Formula	System	Theory	Remark	q_B(reacting W, TS) from Bader charge analysis [e]	q_B(reacting Mo, TS) from Bader charge analysis [e]	q_B(reacting N, TS) from Bader charge analysis [e]
W (110), bare	reaction Mo(NtBu)2(NMe2)2 → Mo(NtBu)2(NMe2)* + NMe2* (Mo(NtBu)2(NMe2)2 = bis(tert-butylimido)bis(dimethylamido)molybdenum) at a full inhibitor layer of ethanol (bound by EtOH → C2H5O* + ½ H2; 6.7 per nm²), in-plane cell area 1.48 nm²	r2SCAN+rVV10	an unconfirmed saddle; the inhibitors move aside, over an unknown barrier	0.45	2.01	-1.13